DFT results

According to r²SCAN, HfRh6SiP3 (space group P-6) has a total magnetic moment per atom of 0.00 μ_B/atom.
According to HSE06, BiGaO3 (space group R3c) has a total magnetic moment per atom of 0.00 μ_B/atom.
According to r2SCAN+rVV10, Zr7MoN8 (space group Fm-3m) has a total magnetic moment per atom of 0.00 μ_B/atom.
According to r2SCAN+rVV10, infinite-layer CaCuO2 has a total magnetic moment per atom of 0.00 μ_B/atom.